We ran rev-vdW-DF2 on the band of the antisymmetric Si-N stretch of N bonded to Hf and two Si (one mode per cell) at the reacting site before the step N-HfCl2(NH2)* + NH3 → N-HfCl(NH2)2* + HCl (earlier: HfCl4 binds at N-H and loses Cl as HCl, then NH3 replaces the grafted group's Cl with NH2, releasing HCl) on β-Si3N4(0001) with 6.0 NH2 and 6.0 NH per nm² (1.5 nm² cell) (remark: not checked against measurements) and found that its infrared intensity (per cell, field normal to the surface) is 43 km/mol. We ran DFT (PBEsol) on the band of the umbrella of CH3 bonded to Si (3 modes per cell) at the reacting site after the step O-H* + SiMe3(NMe2) → O-SiMe3* + HNMe2 on α-quartz SiO2(10-10) slab with vicinal silanols at 7.6 per nm² (in-plane cell area of 1.3 nm²) (remark: not checked against measurements; the product may have lower forms) and found that its infrared intensity (per cell, field normal to the surface) is 19 km/mol. When the band of the skeletal bend at SiH2 bonded to N and O (mixed with the skeletal bend at C bonded to three C and N; rock of CH3 bonded to C; one mode per cell) at the reacting site before the step O-SiH2(NHtBu)* + H2O → O-SiH2(OH)* + tBuNH2 (earlier: SiH2(NHtBu)2 binds at O-H and loses NHtBu as tBuNH2) on amorphous InGaZnO4 with 6.9 OH per nm² (1.2 nm² cell) is calculated with DFT (PBEsol) (remark: not checked against measurements; one small patch, and a learned potential made the glass), the infrared intensity (per cell, field normal to the surface) is 0.8 km/mol. When the band of the Al-O stretch of OH bonded to Al and Hf (one mode per cell) at the reacting site after the step O-H* + Hf(NMe2)4 → O-Hf(NMe2)3* + HNMe2 on AlN(10-10) with OH and H coadsorbed one per site on all first-layer Al and N atoms respectively (in-plane cell area of 0.9 nm²) is calculated with DFT (PBEsol) (remark: not checked against measurements; the product may have lower forms; rough, from few k-points), the infrared intensity (per cell, summed over both in-plane directions) is 33 km/mol. When the band of the O-H stretch of hydrogen-bonded OH bonded to two Al (the lower in wavenumber of 2 such; one mode per cell) at the reacting site before the step O-H* + O-HfCl3* → (O)2HfCl2* + HCl (earlier: HfCl4 binds at O-H and loses Cl as HCl) on hydroxylated (0001) surface of α-Al2O3 at a bridging OH coverage of 15.3 nm⁻² (in-plane cell area of 1.4 nm²) is calculated with DFT (PBEsol) (remark: not checked against measurements; rough, from few k-points), the infrared intensity (per cell, summed over both in-plane directions) is 720 km/mol. We ran r2SCAN+rVV10 on the band of the bend of SiH bonded to three Si (6 modes per cell) beside the reacting site before the step SiHCl3(g) → SiCl3* + H* (at two bonded surface atoms (bare Si and bare Si)) on otherwise H-saturated Si(110) surface (in-plane cell area of 1.3 nm²) (remark: not checked against measurements) and found that its infrared intensity (per cell, field normal to the surface) is 3.7 km/mol. When the band of the antisymmetric Ti-Cl stretch of Cl bonded to Ru and Ti (one mode per cell) at the reacting site before the step TiCl3* → TiCl2* + Cl* (earlier: TiCl4 dissociates at its bond to Cl) on pristine Ru(0001) (in-plane cell area of 1.0 nm²) is calculated with rev-vdW-DF2 (remark: not checked against measurements), the infrared intensity (per cell, field normal to the surface) is 0.4 km/mol. We ran r2SCAN+rVV10 on the band of the C-C stretch of CH bonded to two C and Ru (mixed with the C-C stretch of CH2 bonded to two C; bend of CH bonded to two C and Ru; the higher in wavenumber of 2 such; 2 modes per cell) at the reacting site after the step Ru(EtCp)2 → C14H17Ru* + H* (Ru(EtCp)2 dissociates at a C-H bond of an ethyl's CH3) on pristine Ir(111) (in-plane cell area of 1.0 nm²) (remark: not checked against measurements; the product may have lower forms) and found that its infrared intensity (per cell, field normal to the surface) is 3.7 km/mol. We ran rev-vdW-DF2 on the band of the antisymmetric C-H stretch of CH3 bonded to Si (6 modes per cell) at the reacting site after the step O-H* + SiMe3(NMe2) → O-SiMe3* + HNMe2 on hydroxylated cubic bixbyite Y2O3(111) at a bridging OH coverage of 3.1 per nm² (in-plane cell area of 1.9 nm²) (remark: not checked against measurements; the product may have lower forms) and found that its infrared intensity (per cell, field normal to the surface) is 29 km/mol. When the band of the antisymmetric Mo-Cl stretch of Cl bonded to Hf and Mo (one mode per cell) at the reacting site after the step O-H* + MoOCl4 → O-MoOCl3* + HCl on hydroxylated monoclinic HfO2(-111), with 2.3 terminal OH and 2.3 bridging OH per nm² (1.3 nm² cell) is calculated with rev-vdW-DF2 (remark: not checked against measurements; other bonds also changed, which the equation doesn't show; the product may have lower forms; less sure, as it couples to atoms that were held), the infrared intensity (per cell, field normal to the surface) is 1.3 km/mol. We ran r2SCAN+rVV10 on the band of the antisymmetric As-H stretch of AsH2 bonded to Ge (one mode per cell) at the reacting site after the step AsH3(g) → AsH2* + H* (at the two atoms of one dimer (bare Ge and bare Ge)) on clean Ge(001)-2×1 (2.6 nm² cell) (remark: not checked against measurements; the product may have lower forms) and found that its infrared intensity (per cell, field normal to the surface) is 4.4 km/mol. When the band of the Ni-O stretch of O bonded to Mo and Ni (2 modes per cell) at the reacting site after the step MoO2Cl2 → MoO2Cl* + Cl* on pristine Ni(111) (in-plane cell area of 0.8 nm²) is calculated with r2SCAN+rVV10 (remark: not checked against measurements; the product may have lower forms), the infrared intensity (per cell, field normal to the surface) is 0.9 km/mol. We ran r2SCAN+rVV10 on the band of the rock of SH2 bonded to Zn (mixed with the wag of SH2 bonded to Zn; the lower in wavenumber of 2 such; one mode per cell) at the reacting site after the step S-H* + HfCl4 → S-HfCl3* + HCl on mixed adlayer of H2S, SH and H on sphalerite-structure ZnS(110), formed by adsorbing one molecule per top-layer Zn and dissociating a third of the molecules (in-plane cell area of 1.2 nm²) (remark: not checked against measurements; the product may have lower forms) and found that its infrared intensity (per cell, field normal to the surface) is 0.0 km/mol. We ran rev-vdW-DF2 on the band of the antisymmetric deformation of CH3 bonded to Si (mixed with the antisymmetric deformation of CH3 bonded to N; umbrella of CH3 bonded to N; 7 modes per cell) at the reacting site after the step SiMe3(NMe2) → SiMe3* + NMe2* on Mo(110)-(2×1)-O surface, 0.5 ML O in threefold hollows (in-plane cell area of 1.1 nm²) (remark: not checked against measurements; the product may have lower forms) and found that its infrared intensity (per cell, field normal to the surface) is 2.8 km/mol. When the band of the symmetric C-H stretch of CH3 bonded to Si (3 modes per cell) at the reacting site after the step SiMe3(NMe2) → SiMe3* + NMe2* on clean InAs(110) (in-plane cell area of 1.6 nm²) is calculated with r2SCAN+rVV10 (remark: not checked against measurements; the product may have lower forms), the infrared intensity (per cell, field normal to the surface) is 3.3 km/mol. We ran rev-vdW-DF2 on the band of the C-C stretch of CH3 bonded to C (2 modes per cell) at the reacting site after the step ZnEt2 → ZnEt* + Et* on pristine Rh(111) (in-plane cell area of 1.0 nm²) (remark: not checked against measurements; the product may have lower forms) and found that its infrared intensity (per cell, field normal to the surface) is 6.8 km/mol. When the band of the symmetric Hf-O stretch of O bonded to Hf and three La (mixed with the La-O stretch of O bonded to Hf and three La; one mode per cell) at the reacting site after the step O-H* + O-HfCl3* → (O)2HfCl2* + HCl (earlier: HfCl4 binds at O-H and loses Cl as HCl) on hydroxyl-terminated hexagonal La2O3(0001) with a surface OH density of 10.0 nm⁻² (in-plane cell area of 1.2 nm²) is calculated with DFT (PBEsol) (remark: not checked against measurements; one of several forms of this termination; the product may have lower forms; rough, from few k-points), the infrared intensity (per cell, summed over both in-plane directions) is 220 km/mol. When the band of the symmetric As-H stretch of AsH2 bonded to Si (one mode per cell) at the reacting site after the step AsH3(g) → AsH2* + H* (at the two atoms of one dimer (bare Si and bare Si)) on adsorbate-free Si0.75Ge0.25(001)-2×1 (in-plane cell area of 2.4 nm²) is calculated with DFT (PBEsol) (remark: not checked against measurements; the product may have lower forms), the infrared intensity (per cell, field normal to the surface) is 0.8 km/mol.